crystal & symmetry & theory & bulk modulus K [GPa] \\
\hline
IrCo₂ intermetallic & Fd3̄m & MACE-MPA-0 (machine-learned potential) & 262 \\